Calculated properties

formula, symmetry, method, birefringence Δn at 589 nm for a photon energy below the direct gap, sub-direct-gap refractive index n(589 nm)
ScTa2O2N3, "Cmcm, no. 63", "r2SCAN with independent particles and HSE06's gap, at 589 nm", 0.581, 2.72